Compound	Space group	System	Functional	Result
cubic Rb$_{3}$CrH$_{6}$	No. 225	(110) slab, 12.3-Å-thick slab	HSE06	calculated band gap 3.52 eV
CsCl-type TiRu	-	Sc at the Ru position (Sc$_{Ru}$), x_Sc = 25%	r²SCAN	lattice constant a 3.131 Å; mean distance from the doped site to its 8 nearest neighbours 2.712 Å; change in volume per atom 6.497 %
monoclinic Ba$_{2}$CaTaO$_{6}$	No. 12	Na at the Ca position (Na$_{Ca}$), 1/4 substitution	r²SCAN	lattice constant a 10.40 Å; lattice constant b 5.987 Å; lattice constant c 6.039 Å; mean distance from the doped site to its 6 nearest neighbours 2.304 Å; change in volume per atom -0.230 %
tetragonal Co$_{5}$Pt$_{4}$Ni$_{4}$	No. 87	(101) slab, 10.2-Å-thick slab	r²SCAN	density of states within about 0.2 eV of the Fermi level 0.877 states/eV per atom; spin polarisation near the Fermi level -62.35 %; largest spin moment on one atom 2.226 μB
monoclinic PdAu$_{2}$Sn$_{4}$	No. 12	(110) slab, 3.9-Å-thick slab	r²SCAN	surface energy 0.71 J/m²
orthorhombic K$_{4}$Ag$_{2}$SbBi	No. 38	-	GGA-PBEsol	formation energy -0.35 eV per atom
TiRuP	P-62m	-	HLE17	density of states within about 0.2 eV of the Fermi level 0.790 states/eV per atom
CaGeO$_{3}$ wollastonite	No. 2	Sc at the Ca position (Sc$_{Ca}$) (site 3 of 3), 1/6 substitution	HSE06	substitution energy 1.29 eV